Computed values

crystal & system & method & remark & result \\
\hline
Si(100)-(2×1) surface with all dimers doubly occupied by Cl (one per dimer atom) & one impact of a neutral 50 eV Xe atom, θ = 0°, impact point 0.1 Å from the uppermost Si atom, impact parameter 0.75 Å to an Cl at +1.9 Å and 0.10 Å to an Si at 0 Å relative to the top, Ts = 0 K, depth positive below the highest host atom, negative above & r2SCAN molecular dynamics & one trajectory, not a mean & depth of the projectile (at 1.3 fs) -5.88 Å; depth of the projectile (at 8.9 fs) -5.23 Å; depth of the projectile (at 16.5 fs) -4.58 Å; depth of the projectile (at 24.2 fs) -3.93 Å; depth of the projectile (at 32.7 fs) -3.29 Å; depth of the projectile (at 43.6 fs) -2.63 Å \\
aminated monoclinic HfO2(001), with 3.8 bridging NH2 and 3.8 bridging OH per nm², after adding 3.8 HF per nm² & one impact of a neutral 50 eV Ar atom, normal incidence, impact parameters 0.12 Å to F (0.3 Å above the surface) and 1.94 Å to Hf (0.8 Å below), slab at 0 K, depth measured from the topmost host atom, positive inward & r2SCAN molecular dynamics & one trajectory, not a mean & depth of the projectile (at 0.8 fs) -3.82 Å; depth of the projectile (at 5 fs) -3.17 Å; depth of the projectile (at 9.2 fs) -2.52 Å; depth of the projectile (at 13.4 fs) -1.89 Å; depth of the projectile (at 17.8 fs) -1.32 Å; depth of the projectile (at 18.8 fs) -1.22 Å \\
bare (100)-oriented MgO surface & one impact of a neutral 50 eV Ar atom, incidence 0° from the normal, target 0.1 Å from the outermost atom, O, straight path 0.09 Å from O at the top and 0.10 Å from Mg located 2.1 Å below the top, T_slab = 0 K, depth counted down from the host's highest atom, negative above & r2SCAN molecular dynamics & one trajectory, not a mean & depth of the projectile (at 0.8 fs) -3.52 Å; depth of the projectile (at 5 fs) -2.87 Å; depth of the projectile (at 9.2 fs) -2.22 Å; depth of the projectile (at 13.5 fs) -1.58 Å; depth of the projectile (at 18.6 fs) -0.94 Å; depth of the projectile (at 27.3 fs) -0.28 Å \\
low-cristobalite SiO2(101) carrying 4.9 non-geminal silanols per nm², with 2.5 HF per nm² added & one impact of a neutral 25 eV Ar atom, normal incidence, aimed 0.1 Å from the highest Si atom, on a line passing 0.65 Å from an F 0.4 Å above the top and 0.10 Å from an Si 1.1 Å below the top, slab at 0 K, depths below the host's highest atom, negative above it & r2SCAN molecular dynamics & one trajectory, not a mean & depth of the projectile (at 1.2 fs) -3.53 Å; depth of the projectile (at 7.1 fs) -2.88 Å; depth of the projectile (at 13 fs) -2.24 Å; depth of the projectile (at 20.4 fs) -1.54 Å; depth of the projectile (at 30.8 fs) -0.95 Å; depth of the projectile (at 43.4 fs) -0.47 Å \\
a-Si3N4 with F and NH after structural rearrangement & one impact of a neutral 35 eV Ar atom, normal incidence, aimed 0.1 Å from the highest Si atom, on a line passing 0.69 Å from an F 0.6 Å above the top and 0.10 Å from an Si 0.8 Å below the top, slab at 0 K, depths below the host's highest atom, negative above it & r2SCAN molecular dynamics & one trajectory, not a mean; a learned potential made the glass & depth of the projectile (at 1 fs) -3.77 Å; depth of the projectile (at 6 fs) -3.12 Å; depth of the projectile (at 11 fs) -2.47 Å; depth of the projectile (at 16.5 fs) -1.83 Å; depth of the projectile (at 17.7 fs) -1.71 Å; depth of the projectile (at 23.9 fs) -1.23 Å \\
bare a-InGaZnO4 surface & one impact of a neutral 35 eV Ar atom, polar angle 0°, aim offset 0.1 Å from the middle of the largest open gap between the top atoms, incoming line 1.13 Å from O (1.8 Å below top) and 1.83 Å from Zn (2.4 Å below top), 0 K substrate, depths below the host's highest atom, negative above it & r2SCAN molecular dynamics & one trajectory, not a mean; a learned potential made the glass & depth of the projectile (at 1 fs) -1.32 Å; depth of the projectile (at 6 fs) -0.67 Å; depth of the projectile (at 11 fs) -0.02 Å; depth of the projectile (at 16.3 fs) 0.62 Å; depth of the projectile (at 22.1 fs) 1.26 Å; depth of the projectile (at 28.5 fs) 1.85 Å \\
initially bare W(110), after adding 7.1 Cl per nm² & one impact of a neutral 25 eV Ar atom, incident along the normal, on a line that passes 1.48 Å from Cl 1.9 Å above the top and 0.57 Å from W at the top, slab at 0 K, depths below the host's highest atom, negative above it & r2SCAN molecular dynamics & one trajectory, not a mean & depth of the projectile (at 1.2 fs) -5.26 Å; depth of the projectile (at 7.1 fs) -4.61 Å; depth of the projectile (at 13 fs) -3.96 Å; depth of the projectile (at 19.2 fs) -3.32 Å; depth of the projectile (at 26 fs) -2.68 Å; depth of the projectile (at 34.1 fs) -2.08 Å \\
bare TiN(100) & one impact of a neutral 35 eV Ar atom, incident along the normal, on a line that passes 1.08 Å from N at the top and 1.12 Å from Ti 0.2 Å below the top, slab at 0 K, depths below the host's highest atom, negative above it & r2SCAN molecular dynamics & one trajectory, not a mean & depth of the projectile (at 1 fs) -3.92 Å; depth of the projectile (at 6 fs) -3.27 Å; depth of the projectile (at 11 fs) -2.62 Å; depth of the projectile (at 16 fs) -1.97 Å; depth of the projectile (at 21.4 fs) -1.33 Å; depth of the projectile (at 26.6 fs) -0.83 Å \\